First-principles data

[r²SCAN] Zr3Pt2Ga4 [C2/m]: reflectance (450 nm) = 51 %, reflectance (550 nm) = 51 %, reflectance (633 nm) = 53 %, reflectance (650 nm) = 54 %
[r²SCAN+rVV10] LiTl3S2 [C2/m]: volume = 26.6 Å³ per atom